DFT results

* Ag2Al2SeS3 in C2, (110) surface, ending in Se over Al, from the bulk band edges: DFT-r2SCAN electron affinity χ 3.99 eV